| formula | system | functional | remark | reaction energy per added molecule (on going from 2.25 to 4.51 per nm², negative if favourable) [eV] |
|---|---|---|---|---|
| bare (-111)-oriented monoclinic ZrO2 surface | ordered monolayer of the phosphonic acid C18H39O3P (R-PO(OH)2 → RPO3H* + H*, R = octadecyl, H* on a surface anion) | r2SCAN+rVV10 on rev-vdW-DF2 geometries | not checked against measurements; a small difference, which magnifies errors; at one density or more, a proton has passed between the heads, so the equation gives their average form; at one density or more, protons moved, so the layer isn't quite the equation's product | -3.3 |